crystal	space group	theory	remark	result
HgP	R3̄m, #166	r2SCAN	with spin-orbit coupling	E_hull (compound itself excluded from the hull) 67 meV per atom
HgAg₂SiTeS₃	Cm, #8	r²SCAN+rVV10	with spin-orbit coupling	E_hull (compound itself excluded from the hull) 72 meV per atom
BiSbTeSe2	R3m	r²SCAN+rVV10	-	E_hull (compound itself excluded from the hull) 23 meV per atom; atomisation energy per atom 2.92 eV/atom
BiNb2O6F	Imma	r2SCAN	with spin-orbit coupling	E_hull (compound itself excluded from the hull) 97 meV per atom